Calculated properties

Task: estimate the HISS result for the Y6MnSn2 (10-10) surface (P-62m, #189) (film thickness 14.0 Å) (remark: doubtful: it includes the strain energy of another functional's geometry).
Answer: surface energy γ 1.09 J/m²

Q: What does PET-MAD-S 1.6 (machine-learned potential) give for the (001) surface of BiF2Cl (Cmcm) (10.8 Å film)?
A: The surface energy γ is 0.35 J/m².

Task: estimate the r2SCAN result for the PtPd4 (110) surface (I4/m, #87) (film thickness 13.0 Å).
Answer: surface energy γ 1.83 J/m²

Task: estimate the HSE06 result for the Nb2CrRuN2 (110) surface (P4mm, #99) (film thickness 4.3 Å) (remark: doubtful: it includes the strain energy of another functional's geometry).
Answer: surface energy γ 2.08 J/m²

Q: What does r2SCAN+SOC give for the uranium arsenide (110) surface (Pm-3m, #221) (film thickness 12.2 Å) (remark: doubtful: it includes the strain energy of another functional's geometry)?
A: The surface energy γ is 0.90 J/m².

Q: What does PBEsol give for the (001) surface of celestine (SrSO4) (Pnma) (10.3 Å film)?
A: The surface energy γ is 0.40 J/m².

Task: estimate the LDA result for the LaSnO (100) surface (P4/nmm, #129) (film thickness 6.1 Å) (remark: doubtful: it includes the strain energy of another functional's geometry).
Answer: surface energy γ 0.76 J/m²

Task: estimate the MACE-MPA-0 (machine-learned potential) result for the (001) surface of Ta3W2Mo2 (P-1) (11.9 Å film).
Answer: surface energy γ 3.41 J/m²

Q: What does HSE06 give for the barium magnesium fluoride (010) surface (Cmcm, #63) (film thickness 21.6 Å)?
A: The surface energy γ is 0.28 J/m².

Q: What does HSE06 give for the (001) surface of CaInF6 (Fm-3m) (12.9 Å film) (remark: doubtful: it includes the strain energy of another functional's geometry)?
A: The surface energy γ is 0.26 J/m².

Task: estimate the PBEsol result for the VPt4 (110) surface (I4/m, #87) (film thickness 13.0 Å).
Answer: surface energy γ 2.56 J/m²

Q: What does PBEsol give for the (100) surface of Ag2SiSe3 (Cmc21) (12.0 Å film)?
A: The surface energy γ is 0.11 J/m².

Task: estimate the HSE12s result for the (100) surface of YSc2ZrSb2 (I4mm) (6.2 Å film) (remark: doubtful: it includes the strain energy of another functional's geometry).
Answer: surface energy γ 1.18 J/m²

Q: What does optB88-vdW give for the (100) surface of Ag2CuInSe4 (I-42m) (7.1 Å film) (remark: doubtful: it includes the strain energy of another functional's geometry)?
A: The surface energy γ is 0.32 J/m².

Task: estimate the r2SCAN result for the (100) surface of Ti5PtZn2 (I4/mmm) (5.7 Å film) (remark: doubtful: it includes the strain energy of another functional's geometry).
Answer: surface energy γ 1.92 J/m²

Q: What does HSE06 give for the Ir2In3 (0001) surface (P-3m1, #164) (film thickness 16.5 Å) (remark: doubtful: it includes the strain energy of another functional's geometry)?
A: The surface energy γ is 1.10 J/m².

Q: What does rigid-ion Morse (force field) give for the (100) surface of GdCrO3 (Pnma) (11.0 Å film) (remark: not the ground state)?
A: The surface energy γ is 1.93 J/m².

Task: estimate the SG4 result for the Nb2W2Mo3 (001) surface (C2/m, #12) (film thickness 14.1 Å) (remark: doubtful: it includes the strain energy of another functional's geometry).
Answer: surface energy γ 3.73 J/m²

Task: estimate the HSE12s result for the Mg4PtCu (100) surface (I422, #97) (film thickness 12.8 Å) (remark: doubtful: it includes the strain energy of another functional's geometry).
Answer: surface energy γ 1.12 J/m²

Q: What does r2SCAN give for the (110) surface of V4Mo5 (C2/m) (7.4 Å film)?
A: The surface energy γ is 3.24 J/m².

Task: estimate the PET-OMat-S (machine-learned potential) result for the trititanium aluminide (100) surface (Pmmn, #59) (film thickness 9.2 Å).
Answer: surface energy γ 1.70 J/m²

Q: What does PET-OMat-S (machine-learned potential) give for the dichromium boride (100) surface (I4/mcm, #140) (film thickness 10.2 Å)?
A: The surface energy γ is 4.12 J/m².

Task: estimate the r2SCAN result for the Mg3PdIn (110) surface (C2/m, #12) (film thickness 8.3 Å).
Answer: surface energy γ 0.89 J/m²

Task: estimate the PBEsol result for the ErSeO3Cl (010) surface (Pnma, #62) (film thickness 3.5 Å).
Answer: surface energy γ 0.43 J/m²